Calculated properties

rhombohedral Lu3Pd4 (R-3) by r²SCAN => states at the Fermi level 0.36 per eV per atom
rhombohedral ZnNiTi(PO4)3 (R3c) by r²SCAN+U => states at the Fermi level 0.086 per eV per atom